Simulation summary

CaZnNiF6 (calcium zinc nickel fluoride) in P42nm by r²SCAN+U -> per-atom electron population of the occupied Zn(3d) states 10, occupied Zn 3d band centre relative to the VBM -3.00 eV, per-atom electron population of the occupied Ni(3d) states 8.1, occupied Ni 3d band centre relative to the VBM -1.40 eV, per-atom electron population of the occupied F(2p) states 5.8, occupied F 2p band centre relative to the VBM -2.62 eV
cubic Laves phase ThRu2 by r²SCAN -> per-atom electron population of the occupied Th(6d) states 2.7, Th 6d-band center vs. EF (occupied states) -2.76 eV, per-atom electron population of the occupied Th(5f) states 0.7, Th 5f-band center vs. EF (occupied states) -1.71 eV, per-atom electron population of the occupied Ru(4d) states 7.2, Ru 4d-band center vs. EF (occupied states) -2.40 eV
BaGdCuSe2S in Cmcm by r²SCAN+rVV10 -> per-atom electron population of the occupied Ba(5p) states 6.0, occupied Ba 5p band centre relative to the VBM -12.88 eV, per-atom electron population of the occupied Gd(5d) states 2.0, per-atom electron population of the occupied Gd(4f) states 7.1, occupied Gd 4f band centre relative to the VBM -4.73 eV, per-atom electron population of the occupied Cu(3d) states 9.8
C6H18Cl2N2O4 in P1 by r²SCAN+rVV10 -> per-atom electron population of the occupied C(2p) states 2.6, occupied C 2p band centre relative to the VBM -4.60 eV, per-atom electron population of the occupied H(1s) states 0.5, occupied H 1s band centre relative to the VBM -5.35 eV, per-atom electron population of the occupied O(2p) states 4.8, occupied O 2p band centre relative to the VBM -3.36 eV
B2 Eu1 O6 Ti1 in R-3 by r²SCAN -> per-atom electron population of the occupied Eu(5d) states 0.8, occupied Eu 5d band centre relative to the VBM -6.26 eV, per-atom electron population of the occupied Eu(4f) states 6.8, occupied Eu 4f band centre relative to the VBM -0.22 eV, per-atom electron population of the occupied Ti(3d) states 1.9, occupied Ti 3d band centre relative to the VBM -6.34 eV
CaCu2Al3 in Cmcm by r²SCAN -> per-atom electron population of the occupied Cu(3d) states 9.7, Cu 3d-band center vs. EF (occupied states) -3.92 eV, per-atom electron population of the occupied Al(3p) states 2.7, Al 3p-band center vs. EF (occupied states) -3.25 eV
LaPtP (lanthanum platinum phosphide) in I41md by r²SCAN -> per-atom electron population of the occupied La(5d) states 2.0, La 5d-band center vs. EF (occupied states) -3.12 eV, per-atom electron population of the occupied La(4f) states 0.2, La 4f-band center vs. EF (occupied states) -2.28 eV, per-atom electron population of the occupied Pt(5d) states 8.9, Pt 5d-band center vs. EF (occupied states) -3.90 eV
Sc-Rh-Zn compound Sc6RhZn5 in Cmmm by r²SCAN -> per-atom electron population of the occupied Sc(3d) states 2.1, Sc 3d-band center vs. EF (occupied states) -1.72 eV, per-atom electron population of the occupied Rh(4d) states 8.4, Rh 4d-band center vs. EF (occupied states) -2.76 eV, per-atom electron population of the occupied Zn(3d) states 9.9, Zn 3d-band center vs. EF (occupied states) -7.28 eV
Ti-V-Mo compound Ti2V2Mo5 in P1 by r²SCAN -> per-atom electron population of the occupied Ti(3d) states 2.8, Ti 3d-band center vs. EF (occupied states) -1.58 eV, per-atom electron population of the occupied V(3d) states 3.8, V 3d-band center vs. EF (occupied states) -1.48 eV, per-atom electron population of the occupied Mo(4d) states 5.3, Mo 4d-band center vs. EF (occupied states) -2.22 eV
Sr-Ag compound SrAg in Pnma by r²SCAN -> per-atom electron population of the occupied Ag(4d) states 9.9, Ag 4d-band center vs. EF (occupied states) -5.01 eV
Mg-Ga-Sn compound Mg2Ga9Sn in P4/mmm by r²SCAN -> per-atom electron population of the occupied Ga(4s) states 1.3, Ga 4s-band center vs. EF (occupied states) -5.45 eV, per-atom electron population of the occupied Ga(4p) states 2.0, Ga 4p-band center vs. EF (occupied states) -4.02 eV, per-atom electron population of the occupied Sn(5s) states 1.5, Sn 5s-band center vs. EF (occupied states) -6.41 eV
La-Ru-Sn compound La3RuSn in Pm by r²SCAN -> per-atom electron population of the occupied La(5d) states 2.1, La 5d-band center vs. EF (occupied states) -1.91 eV, per-atom electron population of the occupied La(4f) states 0.2, La 4f-band center vs. EF (occupied states) -1.69 eV, per-atom electron population of the occupied Ru(4d) states 7.3, Ru 4d-band center vs. EF (occupied states) -2.46 eV
Rb-Na-Ag-Bi compound RbNa3Ag2Bi2 in Pm by r²SCAN+rVV10 -> per-atom electron population of the occupied Rb(4p) states 6.0, occupied Rb 4p band centre relative to the VBM -11.68 eV, per-atom electron population of the occupied Ag(4d) states 9.9, occupied Ag 4d band centre relative to the VBM -4.15 eV, per-atom electron population of the occupied Bi(6s) states 1.8, occupied Bi 6s band centre relative to the VBM -10.01 eV
Sr-Au-Zn compound Sr2AuZn7 in P-4m2 by r²SCAN -> per-atom electron population of the occupied Au(5d) states 9.8, Au 5d-band center vs. EF (occupied states) -4.83 eV, per-atom electron population of the occupied Zn(3d) states 10, Zn 3d-band center vs. EF (occupied states) -7.41 eV
AlCmO3 in R-3c by r²SCAN -> per-atom electron population of the occupied O(2p) states 5.0, occupied O 2p band centre relative to the VBM -2.96 eV
As2 In1 La1 O8 in I-4 by r²SCAN -> per-atom electron population of the occupied La(5d) states 1.1, occupied La 5d band centre relative to the VBM -3.00 eV, per-atom electron population of the occupied La(4f) states 0.2, occupied La 4f band centre relative to the VBM -1.96 eV, per-atom electron population of the occupied In(5s) states 0.6, occupied In 5s band centre relative to the VBM -5.24 eV
Br1 Ca2 O4 V1 in Pbcm by r²SCAN -> per-atom electron population of the occupied V(3d) states 3.0, occupied V 3d band centre relative to the VBM -3.79 eV, per-atom electron population of the occupied O(2p) states 5.0, occupied O 2p band centre relative to the VBM -2.69 eV, per-atom electron population of the occupied Br(4p) states 5.7, occupied Br 4p band centre relative to the VBM -1.33 eV
Ge1 O6 Rh1 Sb1 in P-31c by r²SCAN -> per-atom electron population of the occupied Sb(5s) states 0.7, occupied Sb 5s band centre relative to the VBM -9.41 eV, per-atom electron population of the occupied Sb(5p) states 1.0, occupied Sb 5p band centre relative to the VBM -6.07 eV, per-atom electron population of the occupied O(2p) states 5.0, occupied O 2p band centre relative to the VBM -4.22 eV
C8H16CuIN4S2 in C2/c by r²SCAN+rVV10 -> per-atom electron population of the occupied N(2p) states 3.3, occupied N 2p band centre relative to the VBM -5.82 eV, per-atom electron population of the occupied H(1s) states 0.6, occupied H 1s band centre relative to the VBM -6.30 eV, per-atom electron population of the occupied Cu(3d) states 9.8, occupied Cu 3d band centre relative to the VBM -1.00 eV
calcium ruthenium trioxide (CaRuO3) in R-3c by r²SCAN -> per-atom electron population of the occupied Ru(4d) states 5.9, Ru 4d-band center vs. EF (occupied states) -4.13 eV, per-atom electron population of the occupied O(2p) states 5.0, O 2p-band center vs. EF (occupied states) -4.57 eV
La3 O1 S3 in Pnma by r²SCAN -> per-atom electron population of the occupied La(5d) states 1.5, occupied La 5d band centre relative to the VBM -4.06 eV, per-atom electron population of the occupied La(4f) states 0.2, occupied La 4f band centre relative to the VBM -3.52 eV, per-atom electron population of the occupied O(2p) states 4.7, occupied O 2p band centre relative to the VBM -4.71 eV
GdRuB2 (gadolinium ruthenium boride) in Pnma by r²SCAN -> per-atom electron population of the occupied Gd(5d) states 2.1, Gd 5d-band center vs. EF (occupied states) -2.84 eV, per-atom electron population of the occupied Gd(4f) states 7.1, Gd 4f-band center vs. EF (occupied states) -4.33 eV, per-atom electron population of the occupied Ru(4d) states 7.1, Ru 4d-band center vs. EF (occupied states) -2.69 eV
LiLaMg2Ge2 (lithium lanthanum magnesium germanide) in P-3m1 by r²SCAN -> per-atom electron population of the occupied La(5d) states 2.1, La 5d-band center vs. EF (occupied states) -2.45 eV, per-atom electron population of the occupied La(4f) states 0.2, La 4f-band center vs. EF (occupied states) -1.38 eV, per-atom electron population of the occupied Ge(4s) states 1.5, Ge 4s-band center vs. EF (occupied states) -8.49 eV
C12H15NO6 in P21 by r²SCAN+rVV10 -> per-atom electron population of the occupied C(2p) states 2.6, occupied C 2p band centre relative to the VBM -4.82 eV, per-atom electron population of the occupied H(1s) states 0.6, occupied H 1s band centre relative to the VBM -5.15 eV, per-atom electron population of the occupied O(2p) states 4.4, occupied O 2p band centre relative to the VBM -3.35 eV